TiVO4 (space group #113) | GGA-PBEsol | length of lattice vector a: 4.561 Å | c-axis lattice parameter: 5.771 Å | density ρ: 4.503 g/cm3 | mean nearest-neighbour distance: 1.898 Å | minimum distance from O to its nearest neighbors: 1.873 Å | distance from oxygen to the furthest atom in its first coordination sphere: 1.985 Å
LuNbO4 (lutetium orthoniobate) (space group #115) | r2SCAN meta-GGA | volume per atom: 11.2 Å³/atom
GaAlO3 (space group #8), -2.4% (100) biaxial strain, out-of-plane dimension fixed | GGA-PBEsol | hole effective mass (harmonic mean over directions): 3.106 m₀ | E(ε) − E(0): 17.12 meV atom⁻¹ | average in-plane stress (tensile positive): -11.55 GPa
PtBi2 (space group P31m) | GGA-PBE | electronic density of states near the Fermi level (within about 0.4 eV): 0.431 states/eV per atom